Simulation summary

At the r2SCAN+U level, GaCrMo2O8 [Immm] shows a shear modulus of 118 GPa and a Young's modulus of 304 GPa.
At the DFT-r2SCAN level, the (0001) surface of AlCrO3 [P63/mmc] shows a surface energy of 1.63 J/m2.